Calculated properties

At the PBEsol level, ZrSi7C8 (P3m1, #156) shows a m_h* (harmonic average over directions) of 0.996 mₑ.

According to PW91, GeSiO4 (P21/c) (+0.5% uniaxial strain along [010]) (remark: doubtful: the differences between the cells may be largely numerical noise or rounding) has a m_h* (harmonic average over directions) of 1.323 mₑ.

At the r²SCAN level, SnTiBa2O6 (Amm2, #38) (uniaxial strain ε = -1% along [001]) (remark: doubtful) shows a m_h* (harmonic average over directions) of 1.237 mₑ.

According to PBEsol, ordered W0.5Mo0.5O2 (P-6m2, #187) (-2% biaxial strain parallel to (0001)) has a m_h* (harmonic average over directions) of 0.506 mₑ.

According to PBEsol, Bi2Sr2O4BrCl (Amm2, #38) (-2.25% biaxial strain parallel to (001)) has a m_h* (harmonic average over directions) of 2.507 mₑ.

At the PBE level, CsKTeCl6 (F-43m) shows a m_h* (harmonic average over directions) of 2.395 mₑ.

According to PBE+D3(BJ), ordered CdSe0.5S0.5 (P-4m2, #115) (uniaxial strain ε = +1% along [100]) has a m_h* (harmonic average over directions) of 0.220 mₑ.

According to r²SCAN, a sheet of MgP2SnS6 has a m_h* (harmonic average over directions) of 0.840 mₑ.

According to PBE, RuLaSr2O6 (R-3, #148) (+1.5% biaxial strain parallel to (11-20)) (remark: doubtful) has a m_h* (harmonic average over directions) of 3.238 mₑ.

At the PBE+D3(BJ) level, MoAsF (R3m, #160) (+2.25% [1-100] uniaxial strain, lateral dimensions fixed) (remark: doubtful) shows a m_h* (harmonic average over directions) of 1.702 mₑ.

According to r²SCAN, NbHf2FeO8 (Cmm2, #35) (remark: doubtful) has a m_h* (harmonic average over directions) of 1.612 mₑ.

At the PBE level, a sheet of Bi2S3 shows a m_h* (harmonic average over directions) of 1.021 mₑ.

According to r²SCAN, K2NaAlF6 (Fm-3m) (-1% biaxial strain in the (111) plane) (remark: doubtful) has a m_h* (harmonic average over directions) of 3.568 mₑ.

As measured, unstrained CdTe (zincblende, F-43m) has a hole mass of 0.63 m_e (300 K). At the revPBE level, hexagonal CdTe (+2% biaxial strain parallel to (0001)) shows a m_h* (harmonic average over directions) of 0.141 mₑ, an E_strained − E_unstrained of 5.590 meV/atom and an average in-plane stress (σ_xx + σ_yy)/2 (tensile > 0) of 1.176 GPa.

At the PBE+D3(BJ) level, GaAl2In9Te3Se9 (P31m, #157) shows a m_h* (harmonic average over directions) of 0.164 mₑ.

At the PBEsol level, W2ZnMgO8 (P2, #3) shows a m_h* (harmonic average over directions) of 2.352 mₑ.